Task: estimate the RPBE ΔSCF on r²SCAN+rVV10 geometries result for a surface Ti atom (bonded to 5 N, and to S of the adsorbate; level with the adsorbate-free surface's top heavy atom; one of 2 alike) beside the adsorbed product of the step H2S → SH* + H* (H2S dissociates at a bond to H) on bare TiN(100) (coverage 0.86 per nm²) (remark: its lab check passed, but had no case like this; the product may have lower forms).
Answer: core-level Ti 2p3/2 binding-energy shift (relative to the substrate's own line) 0.25 eV